Computed values

- wurtzite ZnSe: HSE06 theoretical least direct gap 2.46 eV, theoretical band gap with spin-orbit coupling 2.32 eV [expt.: band gap 2.8 eV (wurtzite), band gap 2.83 eV (wurtzite, 300 K, direct)]
- Fd-3m NdMg2(100) on P63cm GdInO3(10-10): r²SCAN+rVV10 with HSE06 band edges (remark: this method failed a lab check: a barrier's change between two metals on one substrate; 4f levels left out) electron barrier 0.0279 eV, hole barrier 3.51 eV
- cubic GeTe(100) grown on cubic Dy2O3(110): r²SCAN+rVV10 work of separation 0.883 J/m², shortest distance across 1.87 Å, interface dipole 1.78 eV
- Cu with Ir in solid solution: r2SCAN slope of the stacking-fault energy 2.67 mJ/m² per at.%, stacking-fault energy of the pure metal 51.1 mJ/m², volume added per dissolved atom 3.79 Å³
- hexagonal VP(10-10) on tetragonal ZnSnSb2(100): r²SCAN+rVV10 with HSE06 band edges (remark: this method failed a lab check: a barrier's change between two metals on one substrate) electron barrier 0.264 eV, hole barrier 0.0984 eV
- CdTe/CdS0.125Te0.875 on a (001) CdTe substrate: HSE06 + spin-orbit coupling electron barrier from the first layer into the second -0.183 eV, hole barrier from the first layer into the second 0.0154 eV, theoretical first layer's gap 1.27 eV, theoretical second layer's gap 1.10 eV
- Al0.6Si0.4N1.13 in contact with 4H-SiC: r²SCAN with hybrid band edges (remark: a learned potential made the glass; this method failed a lab check: barrier for electrons) electron barrier 0.907 eV
- Fm-3m CaF2(110) on F-43m YNiBi(110): r²SCAN+rVV10 with HSE06 band edges valence offset (film less substrate) -6.86 eV, conduction offset (film less substrate) 2.41 eV